Compound & Space group & Theory & Remark & Result \\
\hline
AgAuH2S2 & Cmme & r²SCAN+D4 & - & net spin moment 0.00 μ_B/atom \\
LaNiSb & P63/mmc & r2SCAN meta-GGA & - & theoretical band gap 0.00 eV \\
rhombohedral Ba3CaPt2 & No. 160 & r2SCAN meta-GGA & - & avg. imaginary dielectric constant from band-to-band transitions (800–2500 nm) 21.2; average 700–1350 nm optical absorption per particle volume for a small spherical nanoparticle in water 10.8 μm² per μm³; average 400–700 nm optical absorption per particle volume for a small spherical nanoparticle in water 32.2 μm² per μm³ \\
TiTa2S6 & P-31m & vdW-DF-cx & - & net spin moment 0.00 μ_B/atom \\
Ba2HoTaO6 & I4/m & r2SCAN meta-GGA & without LO-TO splitting & highest-frequency Γ mode without LO–TO splitting 822 cm^-1 \\
Li2PdAg2 & I4/mmm & r2SCAN meta-GGA & - & intrinsic resistivity at 300 K 4.9 μΩ-cm \\
monoclinic TlHS & No. 11 & r2SCAN meta-GGA & - & electron effective mass m* 0.47 m₀ \\
PdSeS & P3m1 & r²SCAN+rVV10 & - & ΔEf -0.28 eV/atom \\
rhombohedral Ca2NBr & No. 166 & r²SCAN+rVV10 & - & ΔEf -1.68 eV/atom \\
trigonal CaZn2N2 & No. 164 & r2SCAN meta-GGA & - & r2SCAN electronic dielectric constant 6.98 \\
hexagonal ThCoAsH2 & No. 194 & r2SCAN meta-GGA & - & net spin moment 0.00 μ_B/atom \\
LuOAt & C2/m & r²SCAN+D4 & - & static dielectric constant 11.7 \\
orthorhombic BaCuScSeS2 & No. 63 & r2SCAN meta-GGA & - & net spin moment 0.00 μ_B/atom \\
monoclinic TaNbS2Cl2 & No. 6 & Boltzmann equation in r²SCAN+rVV10 & - & isotropic average of the lattice thermal conductivity tensor at room temperature (Boltzmann transport, r2SCAN meta-GGA) 33.94 W/mK; lowest principal lattice thermal conductivity at room temperature from the phonon Boltzmann equation with r2SCAN force constants 2.45 W/mK; wave-like tunneling fraction of the lattice thermal conductivity at room temperature from the Boltzmann transport equation with r2SCAN 0.0 % \\
tetragonal CaZnAsF & No. 129 & r²SCAN+rVV10 & - & ΔEf -2.09 eV/atom \\
Ra2NiCl6 & Fm-3m & r²SCAN+rVV10 & - & net spin moment 0.00 μ_B/atom \\